## cubic NiBiSe(001) slab (space group #198), 12.3 Å film
HSE06 hybrid DFT results
theoretical band gap Eg: 0.00 eV

## monoclinic ordered InSe0.75S0.25 (space group #6), two-dimensional crystal, 1 layer
N12 results
theoretical band gap Eg: 1.61 eV

## rhombohedral La4Zn2In(10-11) slab (space group #166), 8.9 Å film
HSE03 results
theoretical band gap Eg: 0.00 eV

## tetragonal AgZnCdTlS4 (space group #82)
PBE0 results
theoretical band gap Eg: 1.97 eV

## SnGe4Si (space group Cm)
PBEsol+D3 results
theoretical band gap Eg: 0.00 eV

## rutile GeO2(100) slab, 11.1 Å film
HSE06@PBE results
theoretical band gap Eg: 3.91 eV
measured: bulk GeO2 (rutile, P42/mnm): band gap = 4.68 eV

## orthorhombic ordered NbAs0.5P0.5(010) slab (space group #44), 5.1 Å film
DFT (PBEsol) results
theoretical band gap Eg: 0.00 eV

## hexagonal Zr2NiAsP(11-20) slab (space group #194), 5.7 Å film
r2SCAN+rVV10 results
theoretical band gap Eg: 0.00 eV

## monoclinic ordered Mg0.5Cd0.5Se(010) slab (space group #8), 6.4 Å film
DFT (PBEsol) results
theoretical band gap Eg: 2.05 eV

## tetragonal Sr2YCu3O6 (space group #123)
HSE06 hybrid DFT results
theoretical band gap Eg: 0.00 eV

## rhombohedral Co2CuSn4(10-11) slab (space group #166), 10.5 Å film
r2SCAN+rVV10 results
theoretical band gap Eg: 0.00 eV

## BaZnAl3, thin film exposing the (100) face, about 13 Å thick, with Cd for the outermost Zn
HISS results
theoretical band gap Eg: 0.00 eV

## tetragonal RuRh2Pt(110) slab (space group #99), 3.8 Å film
r2SCAN meta-GGA results
theoretical band gap Eg: 0.00 eV

## rhombohedral Nb2CrFe3 (space group #166)
DFT (PBEsol) results
theoretical band gap Eg: 0.00 eV

## hexagonal LaTaSi3(11-20) slab (space group #194), 6.2 Å film
HSE06 hybrid DFT results
theoretical band gap Eg: 0.00 eV

## orthorhombic Y2ScIrGa3Ge2 (space group #38)
HSE06 hybrid DFT results
theoretical band gap Eg: 0.00 eV

## orthorhombic TaPd6Cu5 (space group #65)
HSE06 hybrid DFT results
theoretical band gap Eg: 0.00 eV

## tetragonal Ta5Fe(110) slab (space group #123), 6.7 Å film
PBEsol+DMFT results
theoretical band gap Eg: 0.00 eV

## Cd2CuP2O8 (space group P-1), (001) surface, 6.5 Å film
r2SCAN meta-GGA results
theoretical band gap Eg: 1.73 eV

## rhombohedral SrAu6Ge (space group #166)
HISS results
theoretical band gap Eg: 0.00 eV

## tetragonal ordered CuIn0.5Al0.5Te2(100) slab (space group #82), 6.1 Å film
HISS+SOC results
theoretical band gap Eg: 1.62 eV

## trigonal PbVAsO6(11-20) slab (space group #149), 5.0 Å film
HSE06 hybrid DFT results
theoretical band gap Eg: 4.03 eV

## cubic HfPdCuIn (space group #216)
TM results
theoretical band gap Eg: 0.00 eV

## rhombohedral Ba2RhNi2(11-20) slab (space group #166), 8.5 Å film
HISS results
theoretical band gap Eg: 0.00 eV